{"formula": "Pt₃S₂Se₄", "sg": "No. 12", "xc": "PBE+D3(BJ)", "length of lattice vector a [Å]": 11.55, "lattice parameter b [Å]": 3.703, "c-axis length [Å]": 8.084}
{"formula": "Ti₂IrPtSi₄", "sg": "No. 6", "case": "Sc_Ti center (site 2 of 2), with 12.5% scandium", "xc": "DFT-PBE", "length of lattice vector a [Å]": 4.683, "lattice parameter b [Å]": 3.863, "c-axis length [Å]": 6.546, "average distance from the dopant site to its 7 nearest neighbors [Å]": 2.693, "lattice volume change on a per-atom basis [%]": 1.104}